PBEsol run on hexagonal TiPdPt (space group P6₃/mmc, No. 194) finished: density of states within about 0.2 eV of the Fermi level = 0.749 states/eV per atom, shear modulus (Hill average) = 56.48 GPa, Young's modulus (Hill average) = 155.5 GPa, elastic constant C11 = 322.2 GPa, elastic constant C12 = 197.4 GPa, elastic constant C13 = 121.5 GPa
DD-r²SCANH+SOC run on CsO (space group Cmce), +0.75% uniaxial strain along [010] finished: computed smallest direct gap = 4.814 eV